DFT results

Calculations on a (001) film of CoAl (about 12 Å thick (on the ordered crystal's own axes), with Ag for the outermost Al) with PBEsol yield an electron work function of 4.62 eV. With AM05, we obtain for the (111) body-centered cubic W surface (film thickness 15.6 Å) an electron work function of 4.16 eV. Experiment gives it a work function of 4.6 eV ((111) face, clean substrate before CO adsorption).